DFT results

Calculations on Sn7SiC4Ge4 (space group Cm) with r2SCAN yield a volume of 20.8 Å³ per atom.
Calculations on a neutral interstitial N atom in In3La9C2 (space group P-3m1) (supercell of 28 atoms) with r2SCAN+SOC yield an average DOS within approximately ±0.4 eV of the Fermi level of 0.617 states/eV per atom.